Simulation summary

OH-terminated amorphous HfO₂ (6.7 OH nm⁻²), reaction [C6H5S]* + HfCl4 → Cl* + [C6H5S]HfCl3 at a full inhibitor layer of benzenethiol (bound by PhSH + OH* → C6H5S* + H2O; 4.2 per nm²), less one molecule per cell,, 1.19 nm² cell / HSE06-D3(BJ)//r2SCAN+rVV10 (remark: not checked against measurements; one patch of a glass that a learned potential made) / reaction energy including product desorption, relative to the separated reactants 0.23 eV
amorphous In-Ga-Zn oxide (In:Ga:Zn = 2:2:1), O atom (bonded to 2 In and 1 Ga; 3.54 Å from the defect) at interstitial H (charge -1; as a hydroxyl; nearest metals In at 2.5 Å, Zn at 2.5 Å, In at 2.9 Å, Zn at 3.0 Å and In at 3.2 Å) / LAK on r2SCAN geometries (remark: such values missed their lab check; a learned potential made the glass; metals trap two of the electrons, and in HSE06 such forms are almost never as stable as charge +1; includes a lasting rearrangement of the glass) / C_Q(¹⁷O) 5.00 MHz
InGaZnO₄ with an amorphous structure, In atom (bonded to 5 O; to 6 O without the defect; 2.47 Å from the defect) at an O vacancy holding one H (charge +1; as H on metal; the missing O was bonded to 3 In and 1 Zn; nearest metals Zn at 1.8 Å, In at 2.1 Å, In at 2.4 Å, In at 2.5 Å and Ga at 3.6 Å) / r2SCAN meta-GGA (remark: such values missed their lab check, which had only other elements; a learned potential made the glass) / ¹¹⁵In quadrupole coupling C_Q (eQV_zz/h) -197 MHz / EFG asymmetry parameter η 0.37
splitting of surface-bound AlH(acac) into AlH* and acac* at Mo(110), acac: acetylacetonate / harmonic transition-state theory on RPBE//rev-vdW-DF2 (remark: DFT didn't follow the whole path) / log10 of the forward rate coefficient in s⁻¹ at 200 °C 6.9 / log10 of the forward rate coefficient in s⁻¹ at 300 °C 8.1 / log10 of the forward rate coefficient in s⁻¹ at 400 °C 9.0 / log10 of the backward rate constant in site⁻¹ s⁻¹ at 300 °C and unit coverages 8.4
model SiOCH: methylated a-SiO₂, 2.8 Si-CH₃ nm⁻², 1.4 OH nm⁻², reaction [C2H3O2]* + Ru(dmpd)2 → dmpd* + [C2H3O2]Ru(dmpd) (Ru(dmpd)2 = bis(2,4-dimethylpentadienyl)ruthenium) at a full inhibitor layer of acetic acid (bound by AcOH + OH* → C2H3O2* + H2O; 0.7 per nm²), 1.45 nm² cell, gas at 10 Pa / transition-state theory on r2SCAN+rVV10 (remark: not checked against measurements; a higher saddle may lie on the way; a spectator ligand has slipped on or left its metal; from a constrained structure, not a true saddle; one patch of a glass that a learned potential made; the slab may have a lower form; with estimated vibrations) / log10 of the prefactor of the reaction from the adsorbed state in s⁻¹ at 250 °C 14.4 / decadic logarithm of the rate coefficient in s⁻¹ for reaction out of the adsorbed state at 250 °C -20.9
Bi_4/H:Si(100)-(2×1), each dimer atom singly H-capped, lowest form found, unreacted with the surface / DFT (PBEsol) (remark: the same calculation in r2SCAN+rVV10 missed its lab check; a cluster changed between flat and heaped in this method; the flat form isn't level) / E_bind per atom, free-atom reference (positive = stable) 2.45 eV / reaction energy for dissociation into adsorbed fragments of 2 and 2 atoms 3.16 eV
bare Ru(0001), W atom (in Cl3OW; bonded to O and 3 Cl, and to 2 Ru of the surface) of reacted WOCl4 (split into Cl3OW (on Ru) and Cl (on Ru)), coverage 0.99 per nm² / r2SCAN+rVV10 (remark: other products may be lower) / internuclear distance of the tungsten-oxygen bond 1.76 Å / smallest bond length d(W–Cl) 2.29 Å / largest bonded W–Cl distance 2.68 Å / length of the shortest bond from tungsten to surface ruthenium 2.44 Å / maximum bond length r_max(W–Ru_surf) 2.79 Å / z coordinate relative to the highest non-hydrogen atom of the slab without adsorbate 2.1 Å
clean (0001) facet of α-phase Al₂O₃, ordered monolayer of the sulfonic acid C6H6O3S (R-SO3H → RSO3* + H*, R = phenyl, H* on a surface anion) / optB88-vdW on rev-vdW-DF2 geometries (remark: not checked against measurements; a small difference, which magnifies errors) / energy change per molecule added on taking the packing density from 2.56 to 3.41 per nm² (negative if energy is released) -3.0 eV
Ga-doped wurtzite AlN with Ga on 16.7% of cation sites, stress-free, one quasi-random Al40Ga8N48 cell, uniform polarization reversal through the layered hexagonal structure / DFT (PBEsol) (remark: not checked against measurements) / ferroelectric switching barrier 256.5 meV per formula unit / energy of the switched state relative to the initial state, with the dopant sites unchanged 0.0 meV per formula unit
zinc blende Ge₀.₅Si₀.₅ (space group F4̄3m), interstitial tantalum (Taᵢ) / r2SCAN with HSE06 band edges (remark: a lower state may be missing; spin-orbit coupling matters here, and is left out; less sure for a partly filled d or f shell; a charge may not be stable) / charge-state transition level (2+/1+) referenced to the VBM 0.18 eV / charge-state transition level (2+/1+) under the CBM 0.91 eV
In-Zn-O in the amorphous phase (In:Zn at. ratio 1:1), In atom (bonded to 5 O and 1 H; to 6 O without the defect; 2.20 Å from the defect) at an O vacancy holding one H (charge +1; as H on metal; the missing O was bonded to 2 In and 1 Zn; nearest metals In at 2.0 Å, Zn at 2.1 Å, In at 2.2 Å, In at 3.1 Å and Zn at 3.7 Å) / LAK on r2SCAN geometries (remark: such values missed their lab check, which had only other elements; a learned potential made the glass) / ¹¹⁵In quadrupole coupling C_Q (eQV_zz/h) 240 MHz
unsupported 6-cation-layer (001) slab cleaved from ferroelectric o-Hf₀.₅Zr₀.₅O₂ (Pca21), polar axis c, Hf and Zr in alternate planes, with 2 HCl taken up on each face per 26 Å² cell, faces named by its polarization as cut / PBEsol on r2SCAN+rVV10 geometries (remark: not checked against measurements) / energy of the parent bulk crystal relative to the bulk monoclinic (P21/c) phase 55.8 meV per cation
β-Si₃N₄ (space group P6₃/m), magnesium-for-silicon substitution (MgSi), net spin 1 μB at charge -1 and 0 μB at charge -2 / DD-r2SCAN (remark: from an extrapolated curve; such barriers missed their lab check, and real ones can be far lower) / classical h⁺ capture barrier (CCD curve crossing, q_initial = -2) 0.44 eV
F⁻ + W(OH)⁺ ion-pair channel of gas-phase WF(OH) under electron impact / r2SCAN-D4//ωB97X-D3(BJ) (remark: not checked against measurements; a ground state's spin is unsure) / thermochemical threshold at 0 K 10.09 eV
gas-phase ion-pair formation e⁻ + GaMe3(NCMe) → GaMe2(NCMe)⁺ + CH3⁻ + e⁻, NCMe: acetonitrile / B2GP-PLYP-D3(BJ)//ωB97X-D3(BJ) (remark: not checked against measurements) / thermochemical threshold at 0 K 7.94 eV
HCl adsorbed on Rh(111) precovered with 6.0 Cl per nm², 1.01 nm² cell / rev-vdW-DF2 (remark: this method missed its lab check on clean surfaces) / E_ad (negative = bound) -0.47 eV / coverage-induced change in adsorption energy from the clean surface (positive if weaker) -0.14 eV
NO-covered Al-terminated Al₃Ta(110), 1.4 nm² cell / r2SCAN+rVV10//rev-vdW-DF2 (remark: not checked against measurements; at best metastable in rev-vdW-DF2) / average binding energy per adsorbate at 2.9 per nm², with negative meaning bound -2.56 eV
bare NiSi(010), in the setting Pnma, whose b is the shortest axis, surface Si atom (bonded to 4 Ni and Si, and to C of the adsorbate; 0.1 Å above the adsorbate-free surface's top heavy atom) beside reacted CF3COOH (split into OH (on Si) and C2F3O (on Ni and Si)), coverage 0.89 per nm² / r2SCAN on r2SCAN+rVV10 geometries (remark: the thin slab distorts; the surface is metastable, as it has a lower form; other products may be lower) / Bader charge on Si in the ground state 1.04 e / QTAIM charge of Si in the presence of the core hole, including the hole's charge 0.20 e
the gas-phase reaction TiCp2Cl2 + NH3 → TiCpCl2(NH2) + CpH / transition-state theory on PBE0-D3(BJ) (remark: not checked against measurements; the barrier from the reactants' complex may be much higher) / log10 k_eff (s⁻¹) per molecule at 100 Pa co-reactant pressure and 200 °C -8.4 / log10 k_eff (s⁻¹) per molecule at 100 Pa co-reactant pressure and 300 °C -6.4 / log10 k_eff (s⁻¹) per molecule at 100 Pa co-reactant pressure and 400 °C -5.0
antipolar o-ZrO₂ (Pbca) containing 12.5 cation% Si in successively filled adjacent cation layers perpendicular to [010] of the polar phase, stress-free, Zr28Si4O64 cell / DFT-LDA (remark: not checked against measurements) / shortest pseudocubic lattice parameter 4.924 Å / length of the middle pseudocubic axis 5.031 Å / longest pseudocubic axis 5.152 Å
the reaction Mo(NH)Br3* → Mo(HBr)NBr2* on Mo/N-terminated β-Mo2N(001) / optB88-vdW//rev-vdW-DF2 (remark: the same calculation in rev-vdW-DF2 missed its lab check; the program warned about an electronic state) / transition-state energy relative to the adsorbed reactant 2.63 eV
Cu (space group Fm-3m), adsorbed atomic H on the (111) surface, unreconstructed, with the A step (close-packed, with a square microfacet), on the vicinal (557) surface with terraces 12.4 Å wide, one H per 7.6 Å of step, with H at the step, in an hcp hollow, bonded to 2 Cu of the terrace and 1 Cu of the step's foot / r2SCAN+rVV10 on rescaled PBEsol geometries (remark: not checked against measurements) / ΔE vs. lowest-energy terrace site 0.06 eV
gas-phase dissociative ionization e⁻ + ZrCpCl3 → ZrCpCl2 + Cl⁺ + 2 e⁻ / r2SCAN-D4//ωB97X-D3(BJ) (remark: not checked against measurements) / thermochemical threshold at 0 K 17.78 eV
wurtzite AlN with Mg on 12.5% of the cation sites and Sn on 12.5% of the cation sites, stress-free, one quasi-random Al36Mg6Sn6N48 cell / r2SCAN+rVV10 (remark: not checked against measurements) / unit-cell parameter a 3.185 Å / unit-cell parameter c 5.085 Å
In-Ga-O in the amorphous phase (In:Ga at. ratio 3:1), O atom (bonded to 3 In and 1 Ga; 3.26 Å from the defect) at interstitial H (charge +1; as a hydroxyl; nearest metals In at 2.6 Å, In at 2.6 Å, Ga at 2.8 Å, In at 2.8 Å and In at 3.2 Å) / r2SCAN meta-GGA (remark: such values missed their lab check; a learned potential made the glass; includes a lasting rearrangement of the glass) / C_Q(¹⁷O) -2.07 MHz / EFG asymmetry parameter η 0.22
W in place of one Ti atom 4.2 Å below the TiN(100) surface / r2SCAN+rVV10 on rescaled rev-vdW-DF2 geometries (remark: the same calculation in rev-vdW-DF2 missed its lab check on pure metals) / ΔE_sub (W from W(s), Ti to Ti(s)) 3.94 eV
free-standing (100) slab of antipolar orthorhombic (Pbca) ZrO₂ with 3 cation layers, indexed on a 10.1 × 5.3 × 5.1 Å cell, bare / HSE06 on r2SCAN+rVV10 geometries (remark: not checked against measurements; it may have no barrier to the lower form; only metastable) / γ_surf (mean of both faces) 2.03 J/m² / ΔE_tot w.r.t. the bulk P21/c phase 1183.1 meV per cation / magnitude of the vacuum potential step across the slab 0.37 eV
Pt (space group Fm-3m), Cd on Pt's site at the top of the slip by 1/6[11-2] on (111) / RPBE on r2SCAN geometries (remark: not checked against measurements) / segregation energy at the site closest to the fault plane (negative = bound) -0.108 eV
α-AlF₃, copper-for-aluminum substitution (CuAl) / r2SCAN meta-GGA (remark: this charge state isn't settled) / r_min(Cu–F), charge state q = +1 1.85 Å / distance of the Cu atom from the lattice site, charge +1 0.00 Å
gaseous Mn(C5H4tBu)2, from the crystal with space group P21/c, 2 formula units per primitive cell / r2SCAN on an unrelaxed geometry taken from a crystal / energy of the S = 3/2 state relative to the S = 1/2 state 95 kJ/mol / energy of the S = 5/2 state relative to the S = 1/2 state 152 kJ/mol
pair of neutral He and Ir atoms in vacuum, lowest electronic state found, positive if the Ir end is positive / scalar-relativistic r2SCAN / μ at 1.4 Å separation 0.11 D / μ at 1.5 Å separation -0.12 D / μ at 1.6 Å separation -0.47 D / μ at 1.8 Å separation -1.50 D / μ at 2 Å separation -1.13 D / μ at 2.2 Å separation -0.88 D
pair of neutral H and Ga atoms in vacuum, lowest electronic state found, spin-unrestricted / scalar-relativistic MP2 (remark: unlike r2SCAN's) / net number of unpaired spins at a separation of 0.6 Å 0.00